According to HSEsol, Fr3At2IBr3Cl3 (Cm) (remark: doubtful: it includes the strain energy of another functional's geometry) has an energy of mixing from FrIBrCl and FrAtBrCl in the R3m structure of 0.119 meV/atom.